DFT results

trigonal Al6 Cu1 Ni3 in P3m1 / LAK / mean density of states in a window of roughly ±0.2 eV centred on E_F: 0.225 states/eV per atom